- an isolated pair of neutral Ca and Pd atoms, lowest electronic state found, relative to the separate atoms: scalar-relativistic Hartree-Fock (remark: not checked against measurements) interaction potential at an internuclear distance of 2 Å 1.021 eV
- gas-phase dissociative ionization e⁻ + SiF(NMe2)2 → Si(NMe2)2 + F⁺ + 2 e⁻: B2GP-PLYP-D3(BJ)//ωB97X-D3(BJ) (remark: not checked against measurements) thermochemical reaction threshold ΔE(0 K) 22.04 eV